Formula & Symmetry & Method & Remark & Energy of formation [eV/atom] \\
\hline
SrScAgTe$_{3}$ & C2/m & optPBE-vdW & - & -1.11 \\
MgRh$_{4}$In$_{3}$ & Cmmm & GGA-PBEsol & - & -0.49 \\
La$_{3}$SnC$_{2}$ & I4/mmm & MACE-MPA-0 (machine-learned potential) & - & -0.15 \\
Mn$_{6}$N & P$\bar{3}$1m & RPA@PBEsol & doubtful: it includes the strain energy of another functional's geometry & -0.07 \\
Mo$_{4}$Cu$_{3}$ & Fmmm & BEEF-vdW & doubtful: it includes the strain energy of another functional's geometry & 0.25 \\
Hf$_{3}$Ti$_{2}$Se$_{7}$Te$_{3}$ & P3m1 & vdW-DF2 & doubtful: it includes the strain energy of another functional's geometry & -1.03 \\
Ta$_{2}$Re$_{2}$S$_{7}$Te & P3m1 & DFT-LDA & doubtful: it includes the strain energy of another functional's geometry & -0.77 \\
Rh$_{2}$Ga$_{2}$Sn & P$\bar{3}$m1 & rev-vdW-DF2 & - & -0.42 \\